Simulation summary

Crystal & Symmetry & Case & Functional & Remark & Result \\
\hline
trigonal Ir$_2$RhCo$_3$(11$\bar{2}$0) surface & P3m1, #156 & 3.9 Å thick film & GGA-PBEsol & - & mean nearest-neighbour distance 2.387 Å; film thickness t from the outermost nuclear positions 2.538 Å; separation of the closest pair of atoms 2.195 Å \\
trigonal Hf$_3$Zr$_3$C$_2$N$_4$ & P3m1, #156 & phosphorus-for-carbon substitution (P$_{C}$) (next to 6 Zr), substitution level 1/6 & rMS-RPBEl & doubtful: it includes the strain energy of another functional's geometry & substitutional energy 1.17 eV \\
chalcopyrite MgGeP$_2$ & - & sodium-for-magnesium substitution (Na$_{Mg}$), substitution level 1/8 & GGA-PBEsol & - & net spin magnetisation per cell 0.928 Bohr magnetons; maximum atom-resolved spin moment 0.086 Bohr magnetons \\
beta1-K2ThF6 & - & O substitutional on F (10-fold site), 16.7% O doping & TASK & - & net spin magnetisation per cell 1 Bohr magnetons; maximum atom-resolved spin moment 0.790 Bohr magnetons \\
monoclinic NaScAs$_2$O$_7$ & C2, #5 & tin-for-arsenic substitution (Sn$_{As}$), 25% Sn-doped & HSE & - & computed largest energy gap near the Fermi level 3.018 eV; computed occupied-unoccupied gap 2.108 eV; net spin magnetisation per cell 1 Bohr magnetons; maximum atom-resolved spin moment 0.811 Bohr magnetons \\
monoclinic In$_7$NP$_6$ & Cm, #8 & germanium-for-indium substitution (Ge$_{In}$) (site 3 of 7), substitution level 1/21 & PET-OMat-S+D3(BJ) (machine-learned potential) & - & substitutional energy 0.45 eV \\
tetragonal SrMn$_2$C$_2$(1 0 0) surface & I4/mmm, #139 & 7.1 Å thick film & r²SCAN & - & DOS near E$_F$ (about ±0.2 eV) 0.523 states/eV per atom; spin polarization ratio near the Fermi energy 29.92 %; maximum atom-resolved spin moment 3.213 Bohr magnetons \\
Au$_6$Ag$_5$In & - & (001) surface slab, ~12 Å slab cut parallel to the {110} planes of the tetragonal parent structure & HISS & - & electron work function 4.47 eV \\
tetragonal Pt$_2$AgGa$_2$ & P4/mbm, #127 & - & PET-MAD-S 1.6 (machine-learned potential) & - & bulk elastic modulus 140 GPa \\
hexagonal HfZrMoN$_3$ & P6$_3$mc, #186 & - & r²SCAN & - & cell length a 3.049 Å; c 16.64 Å \\
tetragonal Sc$_3$Co$_2$Zn(1 0 1) surface & P4/mmm, #123 & 11.8 Å thick film & GGA-PBEsol & - & surface energy γ 2.05 J/m² \\
Pb4Sn4S4TeSe3 & Cm & - & N12 & doubtful: the cells may differ in a second way, such as a distortion that only some of them made, so their differences needn't come from the stated change & enthalpy of mixing ΔH$_{mix}$ from the R$\bar{3}$m end members PbSnSSe and PbSnSTe -0.198 meV atom⁻¹ \\
In3PAsSb & Pm & - & PET-MAD-S 1.6+D3(BJ) (machine-learned potential) & - & bulk elastic modulus 55 GPa \\
cubic TaIrZn$_2$ & F$\bar{4}$3m, #216 & aluminum-for-zinc substitution (Al$_{Zn}$) (next to 4 Ir and 4 Zn), substitution level 1/16 & LDA & - & computed occupied-unoccupied gap 0.000 eV \\
hexagonal YGaO3 & P63cm & Ti substituting for Y (site 1 of 2), 1 in 6 & r²SCAN & doubtful: the run may have ended in a false, metastable or unconverged electronic or spin state & computed occupied-unoccupied gap 0.000 eV \\
tetragonal HfZrAg(1 0 0) surface & P4/nmm, #129 & 4.6 Å thick film & r²SCAN & - & mean nearest-neighbour distance 2.932 Å; film thickness t from the outermost nuclear positions 2.998 Å; separation of the closest pair of atoms 2.853 Å \\
tetragonal BaIrPtGa$_2$(1 0 0) surface & P4/nmm, #129 & 4.4 Å thick film & PET-OMat-S (machine-learned potential) & - & surface energy γ 0.80 J/m² \\
tetragonal In$_4$GaAs$_5$ & I4/m, #87 & - & r²SCAN & - & V/N 22.2 Å³/atom \\
monoclinic Sn$_2$Ge$_2$SeS$_5$ & P2$_1$, #4 & - & LDA & doubtful: it includes the strain energy of another functional's geometry & formation energy from the elements -0.51 eV/atom \\
tetragonal NiAl$_8$ & I4/mmm, #139 & neutral aluminum-site vacancy (V$_{Al}$) (next to 10 Al and 2 Ni), 27-atom host supercell & HISS & doubtful & DOS near E$_F$ (about ±0.4 eV) 0.368 states/eV per atom \\
D019 MoCo$_3$ & - & indium-for-molybdenum substitution (In$_{Mo}$), substitution level 1/6 & r²SCAN & - & DOS near E$_F$ (about ±0.4 eV) 0.814 states/eV per atom; spin polarization ratio near the Fermi energy -23.99 %; net spin magnetisation per cell 9.496 Bohr magnetons; maximum atom-resolved spin moment 0.830 Bohr magnetons \\
MnPtSe4 & C2/m & V substituting for Mn, 1 in 6 & LDA & not the ground state; doubtful: the moment doesn't fit the electron count, so bands are partly filled on this k-mesh & computed occupied-unoccupied gap 0.000 eV \\
rhombohedral KLuO$_2$(11$\bar{2}$0) surface & R$\bar{3}$m, #166 & 8.4 Å thick film & GGA-PBEsol & - & electron affinity (EA) 1.45 eV \\
trigonal HfZrCN(11$\bar{2}$0) surface & P3m1, #156 & 6.4 Å thick film & AM05 & doubtful: it includes the strain energy of another functional's geometry & surface energy γ 3.08 J/m² \\